Computed values

superlattice of alternating (110) layers of perovskite SrTiO₃ and SrHfO₃, 3 and 1 cation planes in turn, stress-free, space group P21, pseudocubic axes a ≤ b; DFT (LDA) (remark: not checked against measurements; omits the quantum motion that keeps real SrTiO3 non-polar); mean polar off-centring of titanium along the a axis: 0.000 Å; mean Ti polar displacement ⟨ub⟩: 0.000 Å; mean Ti polar displacement along the c axis: 0.100 Å
a (110) superlattice of perovskite BaTiO3 and BaZrO3, 3 and 1 cation planes in turn, stress-free, space group Pmm2, pseudocubic axes a ≤ b; DFT (LDA) (remark: not checked against measurements); mean polar off-centring of titanium along the a axis: 0.000 Å; mean Ti polar displacement ⟨ub⟩: 0.000 Å; mean Ti polar displacement along the c axis: 0.173 Å